We ran r2SCAN on BIr6Th2 (space group Fm-3m, cubic) and found that its E_f is -0.78 eV atom⁻¹.

When InAl2P3 (space group Cc) is calculated with r2SCAN, the E_f is -0.62 eV atom⁻¹.

When Nb3Rh (space group Pm-3n) is calculated with r2SCAN, the E_f is -0.32 eV atom⁻¹.

We ran r2SCAN on YIrAl (space group P-62m) and found that its E_f is -0.97 eV atom⁻¹.